Simulation summary

Q: What does r2SCAN+rVV10 give for Na₂HgSe₂ [C2/m, #12]?
A: The ρ_calc is 5.11 g/cm3, the energy relative to the most stable decomposition products is 17 meV per atom and the cohesive energy (E_coh) is 2.55 eV/atom.